r²SCAN run on Bi7O5F11 (C2) finished: one-dimensional rms displacement of Bi atoms at 0 K = 0.032 angstrom, one-dimensional rms displacement of O atoms at 0 K = 0.057 angstrom, one-dimensional rms displacement of F atoms at 0 K = 0.071 angstrom
r2SCAN + SOC run on rock-salt ScP (Fm-3m), holes (remark: The undoped crystal's own electrons and holes change the coefficient by 10 μV/K or more up to 10²¹ per cm³ at 300 K, up to 10²¹ at 600 K and up to 10²¹ at 900 K, and the second set's often at heavier doping and lower temperature too. Those values, of which some even have their sign reversed, hang on the overlap, and on giving electrons and holes the same relaxation time. r2SCAN can close a real gap. HSE06 gives these bands no gap) finished: thermoelectric power at 300 K and a carrier density of 1e+18 cm⁻³ = -4 μV/K, thermoelectric power at 300 K and a carrier density of 1e+19 cm⁻³ = -4 μV/K, thermoelectric power at 300 K and a carrier density of 1e+20 cm⁻³ = -4 μV/K, thermoelectric power at 300 K and a carrier density of 1e+21 cm⁻³ = 0 μV/K